At the r2SCAN+rVV10 level, SiH3(NEt2) adsorbed on α-quartz SiO2(0001) with 9.7 geminal silanols per nm² (molecularly adsorbed at 0.70 per nm²) (remark: this method missed its lab check) shows an adsorption energy (negative if bound) of -0.70 eV.